Simulation summary

1. LaAu(110) surface [Pm-3m, #221], 5.3 Å film: GGA-PBEsol mean NN distance 2.996 Å, distance between the top and bottom atomic planes of the slab 2.821 Å, minimum nearest-neighbour distance 2.996 Å
2. In<sub>3</sub>Ga<sub>2</sub>P<sub>4</sub>As(11-20) surface [R3m, #160], 4.1 Å film: GGA-PBE electron affinity (EA) 3.60 eV
3. Ta<sub>3</sub>NbS<sub>7</sub>Se [P3m1, #156], selenium-site iodine, 1 in 4: PBE+D3(BJ) substitution energy E<sub>sub</sub> -0.05 eV
4. zirconia(100) surface [Pca2<sub>1</sub>, #29], 5.3 Å film: GGA-PBEsol E<sub>surf</sub> 1.28 J m-2 [observed: ZrO2 (monoclinic, P21/c): mean surface energy = 3.4 J/m² (surface enthalpy, anhydrous surface, averaged over facets, calorimetry on nanoparticles)]
5. LuNi<sub>2</sub> Laves phase, lutetium-site scandium, 25% Sc: GGA-PBE lattice parameter along the a axis 7.049 Å, mean dopant–neighbour distance over the 16 closest atoms 2.942 Å, change in average atomic volume -1.784 %
6. Sc<sub>3</sub>In<sub>5</sub>BAl<sub>3</sub>N<sub>12</sub> [P31m, #157]: PET-OMat-S (machine-learned potential) K<sub>0</sub> 146 GPa
7. CsSnI2Br perovskite [P4/mmm]: r²SCAN density ρ 4.257 g/cm3, mean NN distance 3.272 Å, lattice parameter along the a axis 6.263 Å, unit-cell parameter c 5.820 Å, mean I–neighbor distance (2 nearest neighbors) 3.132 Å, mean Br–neighbor distance (2 nearest neighbors) 2.910 Å
8. HgP<sub>4</sub>(010) surface [P2<sub>1</sub>/c, #14], 15.6 Å film: GGA-PBEsol IP 4.92 eV